Calculated properties

formula	space group	case	functional	remark	result	measured
TlPb$_{2}$CmTe$_{4}$	#139	-	DFT (r2SCAN)	-	D$_{calc}$ 8.16 g/cm^3; energy relative to the most stable decomposition products 47 meV/atom; atomisation energy per atom 3.37 eV atom⁻¹	-
AlBO$_{4}$Sr	#14	-	DFT (r2SCAN)	-	volume per atom 11 Å³/atom	-
Ce$_{2}$Co$_{2}$In	#127	no spin	DFT (r2SCAN)	-	volume per atom 19 Å³/atom	-
GeMoZr	#62	-	DFT (r2SCAN)	-	calculated band gap 0.0 eV	-
KEuCl3	R-3	-	r2SCAN+rVV10	-	D$_{calc}$ 3.05 g/cm^3; energy relative to the most stable decomposition products 63 meV/atom; atomisation energy per atom 4.02 eV atom⁻¹	-
CrErO$_{4}$	#141	-	r2SCAN+U	4f moments left out	maximum local moment m$_{max}$ 0.80 Bohr magnetons; J$_{s}$ 0.15 T; energetic preference for ferromagnetism over the lowest-lying alternative ordering 5 meV per magnetic atom	-
Gd$_{4}$N$_{2}$S$_{3}$	#58	-	DFT (PBE)	-	maximum local moment m$_{max}$ 6.77 Bohr magnetons; J$_{s}$ 0.00 T; energetic preference for ferromagnetism over the lowest-lying alternative ordering -9 meV per magnetic atom	-
B$_{2}$EuO$_{6}$Th	#148	-	DFT (r2SCAN)	the magnetic order is undecided	total magnetic moment per atom 0.7 μB per atom	-
KPtTl	P4/nmm	-	DFT (r2SCAN)	-	enthalpy of formation -0.2 eV atom⁻¹	-
Cl$_{3}$Sb	#62	-	r2SCAN+rVV10	-	D$_{calc}$ 3.35 g/cm^3; energy relative to the most stable decomposition products -282 meV/atom; atomisation energy per atom 2.78 eV atom⁻¹	density = 3.14 g/cm³ (from unit cell), cohesive energy = 2.61 eV per atom (heats of formation)
S$_{4}$Ti$_{2}$V	#12	-	r2SCAN+D4	-	enthalpy of formation -1.6 eV atom⁻¹	-
Cu$_{12}$Li$_{5}$Ni$_{3}$	#160	-	DFT (r2SCAN)	-	enthalpy of formation 0.0 eV atom⁻¹	-
LiLu$_{2}$NaO$_{4}$	#51	-	hybrid DFT (HSE06)	-	calculated direct band gap 5.82 eV	-
InNi$_{2}$O$_{6}$Sb	#146	-	r2SCAN+U	-	total magnetic moment per atom 0.0 μB per atom	-
TbOCl	P4/nmm	-	DFT (PBE)	-	volume per atom 17 Å³/atom	-
BaC$_{2}$CaO$_{6}$	#167	-	PBE0	-	total magnetic moment per atom 0.0 μB per atom	-
Li$_{2}$RhSi$_{3}$	#194	-	DFT (PBE)	-	total magnetic moment per atom 0.0 μB per atom	-
CO$_{3}$Pb	#198	-	a fit to the RPA's screening (on r2SCAN's bands)	-	inverse range of the dielectric screening 1.22 Å⁻¹	-
BGeY	#109	-	DFT (r2SCAN)	-	elastic shear modulus 85 GPa; Young's modulus 206 GPa	-
CsLiPt	P63/mmc	-	DFT (PBE)	-	total magnetic moment per atom 0.0 μB per atom	-
HgO	#91	-	r2SCAN+D4	-	calculated band gap 1.2 eV	HgO (montroydite, Pnma): band gap = 1.9 eV
CrFeLi$_{2}$S$_{4}$	#10	-	DFT (r2SCAN)	-	D$_{calc}$ 3.25 g/cm^3; atomisation energy per atom 3.96 eV atom⁻¹	-
Ca$_{2}$GeMn$_{2}$Sn	#99	-	r2SCAN+rVV10	-	volume per atom 23 Å³/atom	-
BiClO$_{2}$Sr	#12	-	r2SCAN+rVV10	-	D$_{calc}$ 6.17 g/cm^3; energy relative to the most stable decomposition products 23 meV/atom; atomisation energy per atom 4.58 eV atom⁻¹	-